{"formula": "Ta3AsP2", "sg": "P-6m2", "case": "(11-20) surface, 8.3 Å film", "xc": "GGA-PBEsol", "calculated band gap [eV]": 0.00}